Simulation summary

r²SCAN ΔSCF gives a Hf atom (bonded to 4 O at 1.98 to 2.47 Å, 1 Al at 2.97 Å and 1 Ti at 3.19 Å; 3.4 Å from the defect's centre; 2.6 Å into the monoclinic HfO2(001) from the electrode's outer plane) at F on O's site (2.7 Å into the monoclinic HfO2(001) from the electrode's outer plane) in a stack of (001)-oriented monoclinic HfO2 between (001)-oriented Ti3AlC electrodes (remark: atoms' shifts narrowly missed their lab check; one small model of the interface; atoms move off their sites; the stack's own moments are left out; a final state screened by an electron from the metal, up to 1 eV under the poorly screened one; the oxide's binding energies are probably too high) a Hf 4f chemical shift with respect to HfF4 vapour (solid's binding energy from the Fermi level, vapour's from the vacuum level) of -9.21 eV.